Simulation summary

amorphous SiOₓ with x = 1.75 (modelled as Si40O70), reaction Si-Si + HCl → Si-Cl + H-Si of one molecule with one Si-Si bond, at one 2.34 Å bond picked as typical, with the attacked Si bonded to 3 O and 1 Si, and the leaving Si to 3 O and 1 Si at angles of 102°, 115° and 120° to the bond, in the product
functional: r²SCAN+rVV10
remark: the glass is a bond-switching model
distance between the attacked and leaving Si atoms: 3.66 Å
interatomic distance from the attacked Si center to the Cl of the reacting molecule: 2.04 Å
Cl–H distance (Cl from the molecule, H the transferred atom): 2.80 Å
distance between the leaving Si and the transferred H: 1.45 Å

hydrogenated amorphous Si network (H12Si108) in which 10% of the atoms are H, reaction Si-Si + H2S → Si-SH + H-Si of one molecule with one Si-Si bond, at one 2.29 Å bond picked as typical, with the attacked Si bonded to 1 H and 3 Si, and the leaving Si to 4 Si at angles of 103°, 113° and 123° to the bond, in the product
functional: r²SCAN+rVV10
remark: a learned potential made the glass; other bonds change too; the attacked bond doesn't fully break
distance between the attacked and leaving Si atoms: 2.29 Å
interatomic distance from the attacked Si center to the S of the reacting molecule: 2.31 Å
S–H distance (S from the molecule, H the transferred atom): 3.15 Å
distance between the leaving Si and the transferred H: 1.66 Å